Simulation summary

With DFT (r2SCAN), we obtain for Cd₃ZnPbSeTe₄ in C222 an E_form of -0.50 eV/atom.
With DFT-PBE, we obtain for Co₂Cu in I4/mmm an E_form of 0.11 eV/atom.